DFT results

formula  system  functional  remark  result
amorphous indium gallium oxide with an atomic In:Ga ratio of 1:2  O atom (bonded to 1 In and 2 Ga at 1.83 to 2.28 Å), defect-free, quenched sample 2  LAK on r²SCAN geometries  such values missed their lab check; a learned potential made the glass  NQCC C_Q for ¹⁷O -4.93 MHz
amorphous In-Ga-Zn oxide (In:Ga:Zn = 1:1:4)  O atom (bonded to 4 Zn at 1.91 to 2.03 Å), defect-free, quenched sample 3  r²SCAN  such values missed their lab check; a learned potential made the glass  NQCC C_Q for ¹⁷O 1.98 MHz; quadrupole asymmetry parameter η 0.20
a-InGaZnO4 (low density, 5.53 g/cc)  O atom (bonded to 1 In and 2 Ga; 3.18 Å from the defect) at an O vacancy (charge +2; the missing O was bonded to 2 In, 1 Ga and 1 Zn; nearest metals Zn at 2.2 Å, In at 2.5 Å, In at 2.6 Å, Ga at 3.0 Å and Ga at 3.3 Å)  LAK on r²SCAN geometries  such values missed their lab check; a learned potential made the glass; includes a lasting rearrangement of the glass  NQCC C_Q for ¹⁷O 5.52 MHz
In-Ga-Zn oxide (amorphous, 2:1:2 metal atomic ratio)  O atom (bonded to 2 In and 2 Zn; 2.75 Å from the defect) at interstitial H (charge -1; as a hydroxyl; nearest metals Zn at 2.5 Å, In at 2.6 Å, Ga at 2.6 Å, Zn at 2.6 Å and Zn at 2.7 Å)  HSE06 on r²SCAN geometries  such values missed their lab check; a learned potential made the glass; it may ionize in a larger cell; metals trap two of the electrons, and in HSE06 such forms are almost never as stable as charge +1  NQCC C_Q for ¹⁷O 2.32 MHz
amorphous indium zinc oxide with an atomic In:Zn ratio of 1:5  O atom (bonded to 4 Zn at 1.97 to 2.02 Å), defect-free, quenched sample 2  HSE06 on r²SCAN geometries  such values missed their lab check; a learned potential made the glass  NQCC C_Q for ¹⁷O 3.03 MHz
In-Ga-Zn oxide (amorphous, 2:2:1 metal atomic ratio)  O atom (bonded to 3 Ga; 3.27 Å from the defect) at interstitial H (charge +1; as a hydroxyl; nearest metals Ga at 2.4 Å, Zn at 2.6 Å, In at 2.7 Å, Ga at 2.8 Å and In at 2.9 Å)  LAK on r²SCAN geometries  such values missed their lab check; a learned potential made the glass  NQCC C_Q for ¹⁷O 4.50 MHz
amorphous indium zinc oxide with an atomic In:Zn ratio of 1:1  O atom (bonded to 2 In and 2 Zn at 2.01 to 2.26 Å), defect-free, quenched sample 2  r²SCAN with semicore states  such values missed their lab check; a learned potential made the glass  NQCC C_Q for ¹⁷O 3.39 MHz
amorphous In-Ga-Zn oxide (In:Ga:Zn = 3:2:1)  O atom (bonded to 2 In, 1 Ga and 1 Zn; 2.43 Å from the defect) at an O vacancy (charge +2; the missing O was bonded to 3 In and 1 Ga; nearest metals Ga at 2.1 Å, In at 2.3 Å, In at 2.4 Å, In at 2.8 Å and Zn at 2.9 Å)  r²SCAN  such values missed their lab check; a learned potential made the glass; includes a lasting rearrangement of the glass; the sign means little, as η is near 1  NQCC C_Q for ¹⁷O 2.99 MHz; quadrupole asymmetry parameter η 0.97
In-Ga-Zn oxide (amorphous, 1:3:2 metal atomic ratio)  O atom (bonded to 1 In and 2 Ga; 3.95 Å from the defect) at an O vacancy holding two H (charge 0; as two H on metals; the missing O was bonded to 2 In and 1 Ga; nearest metals In at 1.8 Å, Ga at 1.8 Å, In at 2.3 Å, Ga at 3.1 Å and Ga at 3.2 Å)  r²SCAN  such values missed their lab check; a learned potential made the glass  NQCC C_Q for ¹⁷O 5.22 MHz; quadrupole asymmetry parameter η 0.66
In-Ga-Zn oxide (amorphous, 5:1:6 metal atomic ratio)  O atom (bonded to 1 In and 3 Zn; 2.99 Å from the defect) at an O vacancy (charge 0; the missing O was bonded to 2 In and 2 Zn; nearest metals Zn at 2.1 Å, In at 2.3 Å, Zn at 2.3 Å, In at 2.5 Å and Zn at 2.9 Å)  r²SCAN  such values missed their lab check; a learned potential made the glass; it may ionize in a larger cell; the sign means little, as η is near 1  NQCC C_Q for ¹⁷O -2.39 MHz; quadrupole asymmetry parameter η 0.93
amorphous In2O3  O atom (bonded to 4 In; 3.94 Å from the defect) at an O vacancy (charge +2; the missing O was bonded to 4 In; nearest metals In at 2.2 Å, In at 2.4 Å, In at 2.4 Å, In at 2.7 Å and In at 4.0 Å)  LAK on r²SCAN geometries  such values missed their lab check; a learned potential made the glass  NQCC C_Q for ¹⁷O -2.25 MHz
In-Ga-Zn oxide (amorphous, 5:1:3 metal atomic ratio)  O atom (of a hydroxyl; neighbours In at 2.25 Å (which has 6 O), In at 2.33 Å (5 O), In at 2.42 Å (6 O); H at 0.988 Å; 0.99 Å from the defect) at interstitial H (charge -1; as a hydroxyl; nearest metals Zn at 2.6 Å, In at 2.8 Å, In at 2.9 Å, In at 3.1 Å and In at 3.1 Å)  HSE06 on r²SCAN geometries  such values missed their lab check; a learned potential made the glass; metals trap two of the electrons, and in HSE06 such forms are almost never as stable as charge +1; includes a lasting rearrangement of the glass  NQCC C_Q for ¹⁷O -4.87 MHz; quadrupole asymmetry parameter η 0.77
amorphous indium zinc oxide with an atomic In:Zn ratio of 1:2  O atom (of a hydroxyl; neighbours Zn at 2.04 Å (which has 4 O), In at 2.17 Å (6 O), In at 2.24 Å (5 O); H at 0.979 Å; 0.98 Å from the defect) at interstitial H (charge +1; as a hydroxyl; nearest metals Zn at 2.5 Å, In at 2.5 Å, In at 2.7 Å, In at 2.7 Å and In at 2.8 Å)  r²SCAN  such values missed their lab check; a learned potential made the glass  NQCC C_Q for ¹⁷O -5.81 MHz; quadrupole asymmetry parameter η 0.36
In-Ga-Zn oxide (amorphous, 1:2:1 metal atomic ratio)  O atom (bonded to 2 In, 1 Ga and 1 Zn at 1.95 to 2.27 Å), defect-free, quenched sample 2  HSE06 on r²SCAN geometries  such values missed their lab check; a learned potential made the glass; the sign means little, as η is near 1  NQCC C_Q for ¹⁷O -1.96 MHz
amorphous indium gallium oxide with an atomic In:Ga ratio of 1:5  O atom (bonded to 3 Ga; 2.93 Å from the defect) at an O vacancy (charge 0; the missing O was bonded to 1 In and 2 Ga; nearest metals In at 1.5 Å, Ga at 1.8 Å, Ga at 2.5 Å, Ga at 3.4 Å and Ga at 3.7 Å)  HSE06 on r²SCAN geometries  such values missed their lab check; a learned potential made the glass  NQCC C_Q for ¹⁷O 5.24 MHz
amorphous form of Ga2O3  O atom (bonded to 3 Ga; 3.42 Å from the defect) at an O vacancy holding one H (charge -1; as H on metal; the missing O was bonded to 3 Ga; nearest metals Ga at 1.7 Å, Ga at 1.8 Å, Ga at 2.5 Å, Ga at 3.0 Å and Ga at 3.7 Å)  HSE06 on r²SCAN geometries  such values missed their lab check; a learned potential made the glass; metals trap two of the electrons, and in HSE06 such forms are almost never as stable as charge +1  NQCC C_Q for ¹⁷O 3.98 MHz
amorphous In-Ga-Zn oxide (In:Ga:Zn = 1:1:2)  O atom (bonded to 3 Zn; 2.76 Å from the defect) at interstitial H (charge +1; as a hydroxyl; nearest metals Zn at 2.3 Å, In at 2.5 Å, Zn at 2.6 Å, In at 2.7 Å and Zn at 3.2 Å)  r²SCAN  such values missed their lab check; a learned potential made the glass  NQCC C_Q for ¹⁷O 4.04 MHz; quadrupole asymmetry parameter η 0.04
In-Ga-Zn oxide (amorphous, 2:1:1 metal atomic ratio)  O atom (bonded to 1 In and 2 Ga; 2.33 Å from the defect) at an O vacancy holding one H (charge -1; as H on metal; the missing O was bonded to 3 In and 1 Ga; nearest metals In at 1.8 Å, In at 2.4 Å, Ga at 2.6 Å, In at 3.5 Å and In at 3.6 Å)  HSE06 on r²SCAN geometries  such values missed their lab check; a learned potential made the glass; it may ionize in a larger cell; metals trap two of the electrons, and in HSE06 such forms are almost never as stable as charge +1; includes a lasting rearrangement of the glass  NQCC C_Q for ¹⁷O 3.48 MHz
amorphous indium gallium oxide with an atomic In:Ga ratio of 3:1  O atom (bonded to 2 In and 1 Ga; 3.55 Å from the defect) at an O vacancy (charge 0; the missing O was bonded to 3 In; nearest metals In at 1.8 Å, In at 2.2 Å, In at 2.3 Å, In at 2.8 Å and Ga at 3.8 Å)  HSE06 on r²SCAN geometries  such values missed their lab check; a learned potential made the glass; the sign means little, as η is near 1  NQCC C_Q for ¹⁷O 3.68 MHz
In-Ga-Zn oxide (amorphous, 1:3:6 metal atomic ratio)  O atom (bonded to 1 In and 3 Zn; 3.29 Å from the defect) at an O vacancy holding two H (charge +2; as one H on metal and a hydroxyl; the missing O was bonded to 1 In, 1 Ga and 1 Zn; nearest metals Ga at 2.1 Å, Zn at 2.5 Å, In at 2.7 Å, Zn at 3.3 Å and Ga at 3.5 Å)  LAK on r²SCAN geometries  such values missed their lab check; a learned potential made the glass  NQCC C_Q for ¹⁷O 2.26 MHz
In-Ga-Zn oxide (amorphous, 2:3:1 metal atomic ratio)  O atom (bonded to 1 In, 1 Ga and 2 Zn; 3.64 Å from the defect) at an O vacancy (charge +2; the missing O was bonded to 2 Ga and 1 Zn; nearest metals Zn at 1.6 Å, Ga at 2.4 Å, Ga at 2.7 Å, Zn at 3.5 Å and Ga at 3.5 Å)  r²SCAN  such values missed their lab check; a learned potential made the glass  NQCC C_Q for ¹⁷O -3.18 MHz; quadrupole asymmetry parameter η 0.65
In-Ga-Zn oxide (amorphous, 4:1:1 metal atomic ratio)  O atom (bonded to 1 In, 1 Ga and 2 Zn; 3.65 Å from the defect) at an O vacancy (charge +2; the missing O was bonded to 3 In and 1 Zn; nearest metals In at 2.3 Å, In at 2.4 Å, In at 2.4 Å, Zn at 2.7 Å and Ga at 3.6 Å)  r²SCAN  such values missed their lab check; a learned potential made the glass; includes a lasting rearrangement of the glass  NQCC C_Q for ¹⁷O -2.62 MHz; quadrupole asymmetry parameter η 0.59
amorphous In-Ga-Zn oxide (In:Ga:Zn = 4:2:3)  O atom (bonded to 2 In and 2 Zn; 3.60 Å from the defect) at an O vacancy (charge 0; the missing O was bonded to 1 In, 1 Ga and 1 Zn; nearest metals Ga at 1.5 Å, In at 1.7 Å, Zn at 2.3 Å, In at 3.2 Å and Zn at 3.4 Å)  HSE06 on r²SCAN geometries  such values missed their lab check; a learned potential made the glass  NQCC C_Q for ¹⁷O 2.65 MHz